When La (111) bonded to LaOBr (001) is calculated with r2SCAN+rVV10, the interface spacing is 2.63 Å. When the Sb (0001)/ML PtS2 contact is calculated with r2SCAN+rVV10, the unrelaxed separation energy per unit area is 0.263 J m⁻², the interface distance d is 3.284 Å, the WF of the contact is 4.131 eV and the sheet-induced vacuum level shift is 0.608 eV.